At the HISS level, NpAlGa (P3m1) (remark: doubtful: it includes the strain energy of another functional's geometry) shows an energy measured from that of the P6/mmm ordering with an unlike-pair fraction of 20% of -15.63 meV per atom.